Calculated properties

3R-MoS2, In at the Mo position (In_Mo) by HSE (remark: a charge may not be stable; not checked against measurements) -> Ec − ε(3-/2-) 0.05 eV
gaseous ScH(NMe2)2, name: bis(dimethylamido)hydridoscandium by G0W0@ωB97X-D3(BJ)//ωB97X-D3(BJ) (remark: not checked against measurements) -> EB of occupied level 7 (numbered from the HOMO, degenerate levels grouped) 13.8 eV, EB of occupied level 8 (numbered from the HOMO, degenerate levels grouped) 15.0 eV, EB of occupied level 9 (numbered from the HOMO, degenerate levels grouped) 15.3 eV, EB of occupied level 10 (numbered from the HOMO, degenerate levels grouped) 15.3 eV, EB of occupied level 11 (numbered from the HOMO, degenerate levels grouped) 15.8 eV, EB of occupied level 12 (numbered from the HOMO, degenerate levels grouped) 19.7 eV
gaseous MnCp(CO)2(N2), name: dicarbonyl(cyclopentadienyl)(dinitrogen)manganese by binary-encounter-Bethe (BEB) theory on G0W0 levels//ωB97X-D3(BJ) (remark: not checked against measurements) -> σ_ion (total, electron impact, 8 eV) 0.0924 Å², σ_ion (total, electron impact, 10 eV) 0.729 Å², σ_ion (total, electron impact, 12 eV) 1.69 Å², σ_ion (total, electron impact, 15 eV) 3.36 Å², σ_ion (total, electron impact, 20 eV) 7.96 Å², σ_ion (total, electron impact, 30 eV) 15.5 Å²
a-InGaZnO (In:Ga:Zn = 2:1:2), O atom (neighbours Zn at 1.97 Å (which has 4 O), In at 2.04 Å (6 O), In at 2.09 Å (5 O)), defect-free, quenched sample 6 by LAK ΔSCF on r²SCAN geometries (remark: not checked against measurements; a learned potential made the glass) -> O 1s core-level binding energy shift relative to the O average in the defect-free film -0.76 eV
C in Fd-3m, S on C's site, charge -1, spin 1/2, about C2v symmetry, nucleus: C with 3 C at 1.52 to 1.53 Å and 1 S at 1.79 Å, 1.79 Å from the atom with the most spin, mean of 2 alike by HSE (remark: probably depends on the cell's size) -> ¹³C isotropic hyperfine parameter a_iso 165 MHz, ¹³C anisotropic hyperfine parameter b (A∥ = a + 2b) 7.89 MHz, N↑ − N↓ in the atom's Voronoi cell 0.088 electrons, s contribution to the site's PAW-sphere spin magnetisation 0.021 electrons, l = 1 component of the spin population in the atom's PAW sphere 0.043 electrons
otherwise H-covered 3C-SiC(001)-2×1, reaction SiH2(g) → SiH2* (addition to dangling bonds; one Si atom bonds to the bare site) at a bare Si atom, a neighbouring Si bears H, 1.52 nm² cell by r²SCAN+rVV10 -> d(Si-Si) of the new bond, product 2.33 Å
non-crystalline Ga2O3, 72 Ga atoms, defect-free, quenched sample 5 by LAK on r²SCAN geometries (remark: such values missed their lab check; a learned potential made the glass) -> mean absolute ⁷¹Ga quadrupolar coupling constant C_Q over all sites 16.9 MHz, ⁷¹Ga QCC C_Q (mean magnitude over the 39 atoms with oxygen coordination number 4) 18.5 MHz, ⁷¹Ga QCC C_Q (mean magnitude over the 28 atoms with oxygen coordination number 5) 15.4 MHz, ⁷¹Ga QCC C_Q (mean magnitude over the 5 atoms with oxygen coordination number 6) 12.3 MHz
monoclinic ZrO2 in P21/c, Ti on Zr's site next to interstitial F, charge -2, spin 1/2, about C1 symmetry, nucleus: Zr with 7 O at 2.03 to 2.33 Å, 3.74 Å from the atom with the most spin by HSE -> N↑ − N↓ in the atom's Voronoi cell 0.005 electrons, s contribution to the site's PAW-sphere spin magnetisation 0.001 electrons, d-projected spin magnetization within the atom's PAW sphere 0.003 electrons
Ta on Ru's site in amorphous Ru46W28N26, mean over sites by RPBE on r²SCAN geometries (remark: not checked against measurements; a learned potential made the glass; only 2 sites gave a value) -> energy of substitution with Ta and Ru chemical potentials taken from the bulk elements -1.35 eV
amorphous Ga-Zn oxide (Ga:Zn = 5:1), O atom (neighbours Ga at 1.86 Å (which has 4 O), Ga at 1.93 Å (3 O), Ga at 1.94 Å (5 O); 2.71 Å from the defect) at an O vacancy holding one H (charge 0; as H on metal; the missing O was bonded to 2 Ga and 1 Zn; nearest metals Ga at 1.6 Å, Zn at 2.1 Å, Ga at 2.8 Å, Ga at 3.1 Å and Ga at 3.2 Å) by LAK on r²SCAN geometries (remark: not checked against measurements; a learned potential made the glass; this form is never the stable one in HSE06) -> ¹⁷O Fermi contact term -104 MHz, principal ¹⁷O hyperfine coupling constant of smallest magnitude -92.0 MHz, ¹⁷O HFC tensor principal value of intermediate magnitude -92.0 MHz, largest-magnitude principal value of the ¹⁷O hyperfine tensor -128 MHz
iridium interstitial in amorphous MgAl2O4, charge +1, mean over cells by DD-PBE0 on r²SCAN geometries (remark: not checked against measurements; a learned potential made the glass; a lower path may be missing) -> Em for migration 10 Å away from the lowest-energy site 2.96 eV
a-InGaO (In:Ga = 2:1), In atom (bonded to 6 O; 2.55 Å from the defect) at interstitial H (charge +1; as a hydroxyl; nearest metals In at 2.3 Å, In at 2.5 Å, In at 2.8 Å, In at 2.8 Å and In at 2.8 Å) by LAK on r²SCAN geometries (remark: such values missed their lab check, which had only other elements; a learned potential made the glass) -> ¹¹⁵In C_Q 228 MHz
nitrogen vacancy near the Al2O3/Al0.25Ga0.75N(0001) interface, 1.5 Å into the Al0.25Ga0.75N from interface 1, the Ga face, (0001), of Al0.25Ga0.75N against Al2O3 by r²SCAN (remark: one site in one model; the defect moves or rebonds away from this site; includes a wider rearrangement of the stack; an unsure charge correction; the same calculation in HSE06 missed its lab check) -> +3/+1 CTL relative to the Al0.25Ga0.75N VBM 1.75 eV
amorphous In-Zn oxide (In:Zn = 1:5), O atom (neighbours Zn at 1.97 Å (which has 4 O), Zn at 2.02 Å (4 O), Zn at 2.02 Å (4 O), In at 2.14 Å (5 O)), defect-free, quenched sample 4, 1 eV broadening, energy scale calibrated to ZnO's measured peak by r²SCAN with a full core hole (remark: such values missed their lab check; a learned potential made the glass) -> X-ray absorption onset E_onset at the O K edge (0.25 Mb criterion) 531.60 eV, E_centroid (O K-edge XAS, 528–548 eV) 538.57 eV, location of the 1st of 3 maxima in the O K-edge absorption cross-section 533.5 eV, O K-edge XAS peak position (peak 2 of 3) 536.9 eV, photon energy at the 3rd of 3 O K-edge absorption maxima 541.1 eV
Al1 C1 Ta2 in P6_3/mmc, #194, vacancy-mediated migration of Sc, starting from Sc on Al's site and a vacancy of Al, whose lowest pair has Sc moved to Ta's site by r²SCAN (remark: this method missed its lab check; diffusion in real samples may be far faster) -> activation energy for diffusion including the vacancy formation energy relative to bulk aluminum 4.07 eV
Re in P6_3/mmc, #194, vacancy-mediated migration of Sn, on Re's site, paired with a vacancy of Re by optB86b-vdW on r²SCAN geometries (remark: the same calculation in r2SCAN missed its lab check on differences between solutes) -> diffusion activation energy at the equilibrium vacancy concentration 4.73 eV, Ea for diffusion at constant cv 1.40 eV
pristine (0001) facet of β-phase Si3N4, C atom (in C12H9Co2O6; bonded to C and 2 Co, and to Si of the surface) of reacted dicobalt hexacarbonyl tert-butylacetylene (split into C12H9Co2O6 (on N and Si) and H (on N)), coverage 0.67 per nm² by r²SCAN on r²SCAN+rVV10 geometries (remark: the surface is metastable, as it has a lower form; other products may be lower) -> Bader effective charge of carbon in the ground state -1.07 e, Bader atomic charge q(C) in the core-hole final state, hole charge counted -1.58 e, number of electrons gained by the adsorbate on core-hole formation from Bader analysis, which overestimates the charge transfer 0.29
a-InZnO (In:Zn = 2:1), O atom (neighbours Zn at 1.89 Å (which has 4 O), In at 2.11 Å (6 O), In at 2.18 Å (6 O), In at 2.27 Å (6 O)), defect-free, quenched sample 7, 1 eV broadening, energy scale calibrated to ZnO's measured peak by r²SCAN with half a core hole (remark: not checked against measurements; a learned potential made the glass) -> O K-edge σ_abs at peak 1 of 3 0.80 Mb, oxygen K-edge photoabsorption cross section at peak 2 of 3 1.32 Mb, σ_abs at the 3rd of 3 O K-edge peaks 0.56 Mb
wurtzite AlN in P6_3mc, #186, B–Hf complex (B_Al–Hf_Al), charge +1, C1 symmetry, local vibrational mode: the 2nd highest of 2, mostly of atoms other than the defect's B, in a phonon gap by r²SCAN (remark: its lab check passed, but had no case like this) -> vibrational frequency in the harmonic approximation 595 1/cm
MFM capacitor at V = 0 (film: Pca21 HfO2 (001), both electrodes: Mo (110)), 8 cation planes thick, bcc Mo strained to fit the film, abrupt single-domain model, polarization counted from cubic fluorite by RPBE on r²SCAN+rVV10 geometries (remark: the same calculation in r2SCAN+rVV10 missed its lab check; includes any change in the interface's bonding) -> ΔΦB for electrons (P away from electrode − P toward electrode) -0.43 eV
bare Pt(111), surface Pt atom (bonded to 9 Pt, and to C of the adsorbate; 0.2 Å above the adsorbate-free surface's top heavy atom; one of 2 alike) beside reacted InMe3 (split into CH3In (on Pt) and 2 × CH3 (on Pt)), coverage 0.94 per nm² by r²SCAN on r²SCAN+rVV10 geometries (remark: other products may be lower) -> Bader effective charge of platinum in the ground state 0.07 e, Bader atomic charge q(Pt) in the core-hole final state, hole charge counted 0.09 e
cubic SrTiO3, Gd at the Sr position (Gd_Sr) by DD-RSH-CAM (remark: a further charge may be stable; this method missed its lab check) -> highest stable charge state 1 e, lowest thermodynamically stable charge state 0.00 e
free-standing 9-cation-layer (11-20) slab of hexagonal P-3m1 La2O3, indexed on a 3.9 × 3.9 × 6.1 Å cell, bare by HSE06 on r²SCAN+rVV10 geometries (remark: not checked against measurements; the k-mesh can miss a band edge) -> mean electron affinity χ of the two faces, referenced to the bulk conduction band minimum -0.41 eV
polar orthorhombic HfO2 (space group 29) with a cation-site Sn fraction of 6.25%, (001) film at +2% biaxial strain, one quasi-random Hf30Sn2O64 cell, uniform polarization reversal through the tetragonal structure by DFT-LDA (remark: not checked against measurements; the tetragonal structure is no minimum here, so the path may pass by others) -> energy offset of the reversed-polarization state from the starting state, without dopant migration 0.9 meV per formula unit, spontaneous polarisation along c, taken as half the switched charge 48.4 μC cm⁻²